Calculated properties

1. fluorinated bixbyite Y2O3(111), with 3.1 bridging F per nm², recoil ejection of O from the surface, kick along the outward normal to the O atom, which has 4 O-Y bonds to the surface and lies 1.78 Å below the highest atom, 1.94 nm² cell at 0 K: r2SCAN mean length of its O-Y bonds to the surface (before the kick) 2.30 Å, Bader charge of the kicked O (before the kick) -1.47 e, mean Bader charge of the Y bonded to it (before the kick) 2.21 e